DFT results

We ran LAK on AlGaYN3 in Amm2 (remark: doubtful: so small a gap may close between the k-points) and found that its calculated band gap is 0.0 eV.
When MgCdZn2Te4 in Cm is calculated with r²SCAN, the shortest distance from Zn to its first shell of neighbours is 2.648 Å and the longest distance from Zn to its first shell of neighbours is 2.675 Å.
When ReMoSe4 in Cm is calculated with rev-vdW-DF2, the density is 8.139 g/cm³, the mean distance to the nearest neighbour is 2.523 Å, the lattice constant a is 13.23 Å, the lattice constant b is 3.255 Å, the lattice constant c is 5.730 Å and the β of the conventional cell is 98.64 °.
We ran GGA-PBE on CoFeCaP2 in I-4m2 (at the lattice parameters of CaFeCoAs2) and found that its density of states within about 0.2 eV of the Fermi level is 0.652 states/eV per atom.
We ran GGA-PBEsol on ordered PbZnS0.75Te1.25 in P3m1 and found that its energy of formation is -0.3 eV/atom.
When Sn5Cd3O8 in Fmm2 is calculated with LAK, the density of states within about 0.4 eV of the Fermi level is 0.120 states/eV per atom.
We ran GGA-PBE on GaAgTe2 in R3m (at the lattice parameters of AgAlTe2) and found that its mean distance to the nearest neighbour is 2.678 Å and its mean distance from the Ga site to its 4 nearest neighbours is 2.760 Å.
We ran GGA-PBEsol on Mg3ZnS3Se in Pmm2 (-2% biaxial strain in the (001) plane) (remark: doubtful) and found that its hole mass (harmonic mean over directions) is 0.842 m_e.